Crystal, Symmetry, System, Functional, Result
(101)-oriented YSc₄Pd₅ surface, #123, film 13.0 angstroms in thickness, SOGGA, density of states within about 0.2 eV of the Fermi energy 0.657 states/eV per atom
SrZnO2, P3121, "(10-10) surface, 16.3 Å film", DFT (PBEsol), surface energy 1.0 J m⁻²
(001)-oriented Ca₂RhN₂ surface, #139, film 6.1 angstroms in thickness, r2SCAN meta-GGA, mean NN distance 2.126 Å; separation of the film's two opposite outermost atomic planes 3.740 Å; shortest interatomic distance 1.855 Å
Ta₆WMo, #139, -, EAM (force field), volume 17 Å3/atom
Ga₇P₂As₂Sb₃, #1, "cadmium substitutional on gallium (next to 4 Sb), 1 out of 14", r2SCAN meta-GGA, theoretical energy of the lowest unoccupied state relative to the highest occupied state 0.000 eV
Y₃Rh₈Ga, #8, -, DFT (PBEsol), a 9.041 Å; lattice parameter b 5.220 Å; c-axis lattice parameter 9.023 Å
Hf2CoNi3Si4, P-4m2, "Bi substituting for Si (next to 2 Co, 2 Ni and 1 Si), 25% Bi", MS-PBEl, density of states within about 0.4 eV of the Fermi energy 0.551 states/eV per atom; spin polarization near the Fermi level 0.61 %; net spin magnetisation per cell 0.966 μ_B; maximum local spin moment 0.893 μ_B
YGa₂AlN₄, #25, "neutral yttrium antisite on the gallium site, 32-atom host supercell, chemical potentials taken from the elemental phases", r2SCAN meta-GGA, E_f -1.6 eV